DFT results

[HSE06 hybrid DFT] F6LuRh [R-3, #148]: theoretical smallest direct gap = 4.538 eV
[PET-OMat-S (machine-learned potential)] VRuPdAu [Pmmm]: bulk modulus = 197 GPa
[DFT-LDA] ClPSe [P3m1, #156] (remark: doubtful): static permittivity = 51.7
[DFT (PBEsol)] Ca2BiInS5 [Cmc21]: mean electron mass = 0.27 electron masses